- BaCuZnP₂ [#119]: PBEsol ΔHf -0.62 eV/atom